## initially clean Al(111) with 7.3 Br atoms added per nm², recoil ejection of AlBr2 from the surface, entire AlBr<sub>2</sub> fragment knocked perpendicularly away from the surface, initially held by 2 Al–Br bonds with its Al atom 1.27 Å lower than the highest atom, lateral cell area 0.83 nm², 0 K
r2SCAN molecular dynamics results
remark: not checked against measurements
residual outward E<sub>trans</sub> of escaped AlBr<sub>3</sub> (est., E<sub>recoil</sub> = 3.434 eV): 0.02 eV
residual outward E<sub>trans</sub> of escaped AlBr<sub>3</sub> (est., E<sub>recoil</sub> = 3.623 eV): 0.06 eV
residual outward E<sub>trans</sub> of escaped AlBr<sub>3</sub> (est., E<sub>recoil</sub> = 3.891 eV): 0.11 eV
residual outward E<sub>trans</sub> of escaped AlBr<sub>3</sub> (est., E<sub>recoil</sub> = 4.105 eV): 0.15 eV
residual outward E<sub>trans</sub> of escaped AlBr<sub>3</sub> (est., E<sub>recoil</sub> = 4.38 eV): 0.32 eV
residual outward E<sub>trans</sub> of escaped AlBr<sub>3</sub> (est., E<sub>recoil</sub> = 4.725 eV): 0.62 eV